First-principles data

Task: estimate the r2SCAN+rVV10 shifted to the HSE06 gap result for triclinic C<sub>24</sub>H<sub>30</sub>N<sub>4</sub>NiO<sub>2</sub> (P-1, triclinic).
Answer: onset of direct absorption at 1 per μm 3.46 eV, calculated onset above band gap 0.01 eV, onset of direct absorption at 10 per μm 3.69 eV, direct absorption at 589 nm 0.00 per μm and efficiency of an ideal solar cell 0.5 μm thick by direct absorption 1.0 %

Q: What does r2SCAN+rVV10 shifted to the HSE06 gap give for AgCdScCl6 (#163)?
A: The onset of direct absorption at 1 per μm is 4.42 eV, the calculated onset above band gap is 0.10 eV, the onset of direct absorption at 10 per μm is 4.63 eV, the direct absorption at 589 nm is 0.00 per μm and the efficiency of an ideal solar cell 0.5 μm thick by direct absorption is 0.0 %.

Q: What does r2SCAN+rVV10 shifted to the HSE06 gap give for monoclinic FrZnBr<sub>3</sub> (C2/m, monoclinic)?
A: The onset of direct absorption at 1 per μm is 4.95 eV, the calculated onset above band gap is 0.11 eV, the onset of direct absorption at 10 per μm is 5.71 eV, the direct absorption at 589 nm is 0.00 per μm and the efficiency of an ideal solar cell 0.5 μm thick by direct absorption is 0.0 %.

Task: estimate the r2SCAN+U shifted to the HSE06 gap result for BaCo(SeO4)2 (R-3).
Answer: onset of direct absorption at 1 per μm 4.84 eV, calculated onset above band gap 0.60 eV, onset of direct absorption at 10 per μm 5.88 eV, direct absorption at 589 nm 0.00 per μm and efficiency of an ideal solar cell 0.5 μm thick by direct absorption 0.0 %

Task: estimate the r2SCAN shifted to the HSE06 gap result for trigonal K<sub>3</sub>HoV<sub>2</sub>O<sub>8</sub> (P-3m1, trigonal) (remark: 4f levels left out).
Answer: onset of direct absorption at 1 per μm 5.10 eV, calculated onset above band gap 0.12 eV, onset of direct absorption at 10 per μm 5.39 eV, direct absorption at 589 nm 0.00 per μm and efficiency of an ideal solar cell 0.5 μm thick by direct absorption 0.0 %

Task: estimate the r2SCAN+rVV10 shifted to the HSE06 gap result for C14H16N2O5S (P-1).
Answer: onset of direct absorption at 1 per μm 4.13 eV, calculated onset above band gap 0.19 eV, onset of direct absorption at 10 per μm 4.30 eV, direct absorption at 589 nm 0.00 per μm and efficiency of an ideal solar cell 0.5 μm thick by direct absorption 0.0 %

Q: What does r2SCAN+U+rVV10 shifted to the HSE06 gap give for Tl2CdMnCl6 (R-3)?
A: The onset of direct absorption at 1 per μm is 4.67 eV, the calculated onset above band gap is 0.89 eV, the onset of direct absorption at 10 per μm is 5.14 eV, the direct absorption at 589 nm is 0.00 per μm and the efficiency of an ideal solar cell 0.5 μm thick by direct absorption is 0.0 %.

Task: estimate the r2SCAN shifted to the HSE06 gap + SOC result for rhombohedral Na<sub>2</sub>TlYBr<sub>6</sub> (R3, rhombohedral).
Answer: onset of direct absorption at 1 per μm 4.54 eV, calculated onset above band gap 0.06 eV, onset of direct absorption at 10 per μm 4.59 eV, direct absorption at 589 nm 0.00 per μm and efficiency of an ideal solar cell 0.5 μm thick by direct absorption 0.0 %

Q: What does r2SCAN+rVV10 shifted to the HSE06 gap give for rhombohedral Na<sub>2</sub>HgSnCl<sub>6</sub> (R3, rhombohedral)?
A: The onset of direct absorption at 1 per μm is 2.96 eV, the calculated onset above band gap is 0.38 eV, the onset of direct absorption at 10 per μm is 2.96 eV, the direct absorption at 589 nm is 0.00 per μm and the efficiency of an ideal solar cell 0.5 μm thick by direct absorption is 4.2 %.

Q: What does r2SCAN+rVV10 shifted to the HSE06 gap give for Rb2MnS2 (Ibam)?
A: The onset of direct absorption at 1 per μm is 3.68 eV, the calculated onset above band gap is 0.23 eV, the onset of direct absorption at 10 per μm is 4.05 eV, the direct absorption at 589 nm is 0.00 per μm and the efficiency of an ideal solar cell 0.5 μm thick by direct absorption is 0.6 %.

Task: estimate the r2SCAN shifted to the HSE06 gap result for trigonal ZnSb<sub>2</sub>O<sub>6</sub> (zinc antimonate) (P-31m, trigonal).
Answer: onset of direct absorption at 1 per μm 3.67 eV, calculated onset above band gap 0.20 eV, onset of direct absorption at 10 per μm 5.35 eV, direct absorption at 589 nm 0.00 per μm and efficiency of an ideal solar cell 0.5 μm thick by direct absorption 0.6 %

Task: estimate the r2SCAN+rVV10 shifted to the HSE06 gap result for triclinic C<sub>26</sub>H<sub>34</sub>O<sub>8</sub> (P1, triclinic).
Answer: onset of direct absorption at 1 per μm 5.41 eV, calculated onset above band gap 0.91 eV, onset of direct absorption at 10 per μm 6.74 eV, direct absorption at 589 nm 0.00 per μm and efficiency of an ideal solar cell 0.5 μm thick by direct absorption 0.0 %

Task: estimate the r2SCAN+U+rVV10 shifted to the HSE06 gap result for monoclinic C<sub>4</sub>H<sub>6</sub>NiO<sub>6</sub> (P2<sub>1</sub>/c, monoclinic).
Answer: onset of direct absorption at 1 per μm 5.84 eV, calculated onset above band gap 0.09 eV, onset of direct absorption at 10 per μm 5.89 eV, direct absorption at 589 nm 0.00 per μm and efficiency of an ideal solar cell 0.5 μm thick by direct absorption 0.0 %

Task: estimate the r2SCAN+rVV10 shifted to the HSE06 gap result for monoclinic C<sub>10</sub>H<sub>9</sub>ClN<sub>2</sub>O<sub>4</sub> (P2<sub>1</sub>, monoclinic).
Answer: onset of direct absorption at 1 per μm 3.26 eV, calculated onset above band gap 0.01 eV, onset of direct absorption at 10 per μm 4.16 eV, direct absorption at 589 nm 0.00 per μm and efficiency of an ideal solar cell 0.5 μm thick by direct absorption 1.9 %

Q: What does r2SCAN shifted to the HSE06 gap give for Ca2SiS4 (Ama2)?
A: The onset of direct absorption at 1 per μm is 4.58 eV, the calculated onset above band gap is 0.39 eV, the onset of direct absorption at 10 per μm is 4.95 eV, the direct absorption at 589 nm is 0.00 per μm and the efficiency of an ideal solar cell 0.5 μm thick by direct absorption is 0.0 %.

Q: What does r2SCAN shifted to the HSE06 gap + SOC give for monoclinic PbLa<sub>2</sub>Br<sub>8</sub> (C2/m, monoclinic)?
A: The onset of direct absorption at 1 per μm is 3.47 eV, the calculated onset above band gap is 0.08 eV, the onset of direct absorption at 10 per μm is 3.88 eV, the direct absorption at 589 nm is 0.00 per μm and the efficiency of an ideal solar cell 0.5 μm thick by direct absorption is 1.3 %.

Task: estimate the r2SCAN+rVV10 shifted to the HSE06 gap result for orthorhombic C<sub>2</sub>H<sub>12</sub>N<sub>6</sub>O<sub>6</sub>S<sub>2</sub>Zn (Fdd2, orthorhombic).
Answer: onset of direct absorption at 1 per μm 6.43 eV, calculated onset above band gap 0.11 eV, onset of direct absorption at 10 per μm 6.56 eV, direct absorption at 589 nm 0.00 per μm and efficiency of an ideal solar cell 0.5 μm thick by direct absorption 0.0 %

Task: estimate the r2SCAN shifted to the HSE06 gap + SOC result for Na3IrH6 (Pnma).
Answer: onset of direct absorption at 1 per μm 4.90 eV, calculated onset above band gap 0.57 eV, onset of direct absorption at 10 per μm 5.65 eV, direct absorption at 589 nm 0.00 per μm and efficiency of an ideal solar cell 0.5 μm thick by direct absorption 0.0 %

Task: estimate the r2SCAN shifted to the HSE06 gap result for triclinic Ca<sub>2</sub>(BO<sub>3</sub>)(OH)·H<sub>2</sub>O (P1, triclinic).
Answer: onset of direct absorption at 1 per μm 6.76 eV, calculated onset above band gap 0.80 eV, onset of direct absorption at 10 per μm 7.66 eV, direct absorption at 589 nm 0.00 per μm and efficiency of an ideal solar cell 0.5 μm thick by direct absorption 0.0 %

Task: estimate the r2SCAN shifted to the HSE06 gap result for triclinic Rb<sub>2</sub>Zn(H<sub>2</sub>P<sub>2</sub>O<sub>7</sub>)<sub>2</sub>·2H<sub>2</sub>O (P-1, triclinic).
Answer: onset of direct absorption at 1 per μm 7.87 eV, calculated onset above band gap 0.78 eV, onset of direct absorption at 10 per μm 8.99 eV, direct absorption at 589 nm 0.00 per μm and efficiency of an ideal solar cell 0.5 μm thick by direct absorption 0.0 %

Task: estimate the r2SCAN shifted to the HSE06 gap result for orthorhombic RbNa<sub>2</sub>GaO<sub>3</sub> (Cmcm, orthorhombic).
Answer: onset of direct absorption at 1 per μm 4.37 eV, calculated onset above band gap 0.06 eV, onset of direct absorption at 10 per μm 5.13 eV, direct absorption at 589 nm 0.00 per μm and efficiency of an ideal solar cell 0.5 μm thick by direct absorption 0.0 %

Q: What does r2SCAN shifted to the HSE06 gap give for vaterite calcium carbonate (C2/c, monoclinic)?
A: The onset of direct absorption at 1 per μm is 7.33 eV, the calculated onset above band gap is 0.26 eV, the onset of direct absorption at 10 per μm is 8.34 eV, the direct absorption at 589 nm is 0.00 per μm and the efficiency of an ideal solar cell 0.5 μm thick by direct absorption is 0.0 %.

Q: What does r2SCAN shifted to the HSE06 gap give for triclinic Gd<sub>5</sub>Y<sub>11</sub>O<sub>24</sub> (P1, triclinic)?
A: The onset of direct absorption at 1 per μm is 5.55 eV, the calculated onset above band gap is 0.12 eV, the onset of direct absorption at 10 per μm is 6.31 eV, the direct absorption at 589 nm is 0.00 per μm and the efficiency of an ideal solar cell 0.5 μm thick by direct absorption is 0.0 %.

Task: estimate the r2SCAN shifted to the HSE06 gap result for orthorhombic Na<sub>2</sub>LaTcN<sub>4</sub> (Pmn2<sub>1</sub>, orthorhombic).
Answer: onset of direct absorption at 1 per μm 3.09 eV, calculated onset above band gap 0.05 eV, onset of direct absorption at 10 per μm 3.17 eV, direct absorption at 589 nm 0.00 per μm and efficiency of an ideal solar cell 0.5 μm thick by direct absorption 3.5 %

Q: What does r2SCAN shifted to the HSE06 gap give for triclinic CaAl<sub>2</sub>Si<sub>2</sub>O<sub>8</sub> (CAS2) (P-1, triclinic)?
A: The onset of direct absorption at 1 per μm is 7.36 eV, the calculated onset above band gap is 0.71 eV, the onset of direct absorption at 10 per μm is 8.26 eV, the direct absorption at 589 nm is 0.00 per μm and the efficiency of an ideal solar cell 0.5 μm thick by direct absorption is 0.0 %.

Q: What does r2SCAN+rVV10 shifted to the HSE06 gap give for monoclinic ordered SrSe<sub>0.75</sub>S<sub>0.25</sub> (P2/c, monoclinic)?
A: The onset of direct absorption at 1 per μm is 3.68 eV, the calculated onset above band gap is 0.56 eV, the onset of direct absorption at 10 per μm is 3.83 eV, the direct absorption at 589 nm is 0.00 per μm and the efficiency of an ideal solar cell 0.5 μm thick by direct absorption is 0.6 %.

Task: estimate the r2SCAN+rVV10 shifted to the HSE06 gap result for monoclinic C<sub>8</sub>H<sub>8</sub>BrNO<sub>2</sub> (P2<sub>1</sub>, monoclinic).
Answer: onset of direct absorption at 1 per μm 3.57 eV, calculated onset above band gap 0.23 eV, onset of direct absorption at 10 per μm 3.58 eV, direct absorption at 589 nm 0.00 per μm and efficiency of an ideal solar cell 0.5 μm thick by direct absorption 0.9 %

Task: estimate the r2SCAN+rVV10 shifted to the HSE06 gap result for monoclinic K<sub>2</sub>LaHoS<sub>4</sub> (P2/m, monoclinic) (remark: 4f levels left out).
Answer: onset of direct absorption at 1 per μm 3.63 eV, calculated onset above band gap 0.35 eV, onset of direct absorption at 10 per μm 3.89 eV, direct absorption at 589 nm 0.00 per μm and efficiency of an ideal solar cell 0.5 μm thick by direct absorption 0.8 %

Task: estimate the r2SCAN shifted to the HSE06 gap + SOC result for orthorhombic ordered Ba<sub>0.5</sub>Sr<sub>0.5</sub>PbBr<sub>4</sub> (Pmmm, orthorhombic).
Answer: onset of direct absorption at 1 per μm 3.20 eV, calculated onset above band gap 0.12 eV, onset of direct absorption at 10 per μm 3.72 eV, direct absorption at 589 nm 0.00 per μm and efficiency of an ideal solar cell 0.5 μm thick by direct absorption 2.9 %

Task: estimate the r2SCAN shifted to the HSE06 gap + SOC result for rhombohedral C<sub>12</sub>H<sub>28</sub>Br<sub>12</sub>Cu<sub>6</sub>N<sub>4</sub>Pb (R-3, rhombohedral).
Answer: onset of direct absorption at 1 per μm 3.49 eV, calculated onset above band gap 0.04 eV, onset of direct absorption at 10 per μm 3.58 eV, direct absorption at 589 nm 0.00 per μm and efficiency of an ideal solar cell 0.5 μm thick by direct absorption 1.3 %

Task: estimate the r2SCAN shifted to the HSE06 gap + SOC result for rhombohedral Bi<sub>2</sub>CdHfO<sub>6</sub> (R3, rhombohedral).
Answer: onset of direct absorption at 1 per μm 3.77 eV, calculated onset above band gap 0.11 eV, onset of direct absorption at 10 per μm 3.84 eV, direct absorption at 589 nm 0.00 per μm and efficiency of an ideal solar cell 0.5 μm thick by direct absorption 0.3 %

Task: estimate the r2SCAN+rVV10 shifted to the HSE06 gap result for monoclinic Na<sub>2</sub>Sr<sub>3</sub>ThS<sub>6</sub> (C2/m, monoclinic).
Answer: onset of direct absorption at 1 per μm 3.95 eV, calculated onset above band gap 0.41 eV, onset of direct absorption at 10 per μm 4.15 eV, direct absorption at 589 nm 0.00 per μm and efficiency of an ideal solar cell 0.5 μm thick by direct absorption 0.1 %